At the DFT (r2SCAN) level, CuBe2GaTe4 (I-42m) shows a ⟨ε_static⟩ of 10.2, an average polar optical phonon energy ħω_po of 37 meV and an average phonon energy of 25 meV.
At the HSE06 + spin-orbit coupling level, orthorhombic AgBiO₄Zn (Imma) shows an undoped electrical conductivity over relaxation time along the a axis at room temperature of 0.0038 ×10¹⁸ per Ω m s, an undoped electrical conductivity over relaxation time along the a axis at 600 K of 0.36 ×10¹⁸ per Ω m s, an undoped electrical conductivity over relaxation time along the a axis at 900 K of 1.8 ×10¹⁸ per Ω m s, an intrinsic b-axis conductivity per unit relaxation time (σb/τ) at room temperature of 0.0033 ×10¹⁸ per Ω m s, an intrinsic b-axis conductivity per unit relaxation time (σb/τ) at T = 600 K of 0.31 ×10¹⁸ per Ω m s and an intrinsic b-axis conductivity per unit relaxation time (σb/τ) at T = 900 K of 1.6 ×10¹⁸ per Ω m s.
According to DFT (r2SCAN), monoclinic Al₂As₄Sr₃ (C2/c) has a hole Fröhlich mass of 0.42 mₑ and an electron effective mass in the Fröhlich model of 0.78 mₑ.
According to hybrid DFT (HSE06), monoclinic Na(CH₄ON₂)Cl·H₂O (C2) has a high-frequency dielectric constant of 2.27, an optical index n of 1.51, an optical anisotropy Δn of 0.081, a sub-gap reflectivity R of 0.041 and an electronic polarisability of 9.87 Å³ per formula unit.